compound, space group, method, volume per atom [Å³/atom]
potassium palladium fluoride (KPdF3), "Pm-3m, no. 221", r²SCAN, 16